{"formula": "polar orthorhombic hafnium oxide", "sg": "Pca2₁", "case": "W on the Hf site (W_Hf), charge -1, spin 3/2, about C1 symmetry, nucleus: O with 2 Hf at 2.01 to 2.11 Å and 1 W at 2.07 Å, 2.07 Å from the atom with the most spin", "xc": "DFT-HSE06", "remark": "the electron may be partly the host's own; the sign means little, as η is near 1", "eQV_zz/h at the ¹⁷O nucleus [MHz]": -2.33, "η": 0.94}
{"formula": "corundum (alumina)", "case": "interstitial W (Wᵢ), charge +2, spin 1, about S6 symmetry, nucleus: O with 4 Al at 1.86 to 2.00 Å, 3.3 Å from the atom with the most spin, mean of 6 alike", "xc": "r²SCAN on HSE06 geometries", "eQV_zz/h at the ¹⁷O nucleus [MHz]": 2.22, "net unpaired spin inside the atomic Voronoi polyhedron [electrons]": 0.002}